Computed values

Within DD-RSH-CAM, gallium at the scandium position (Ga_Sc) in ordered Sc₀.₁₂₅Al₀.₈₇₅N (Cm) (ordered alloy) (remark: this charge state isn't settled) is found to have a distance from the Ga atom to its nearest neighbour, N (charge +1) of 1.93 Å, a displacement of the Ga atom from the lattice site (charge +1) of 0.06 Å, a distance from the Ga atom to its nearest neighbour, N (charge 0) of 1.93 Å and a displacement of the Ga atom from the lattice site (charge 0) of 0.05 Å.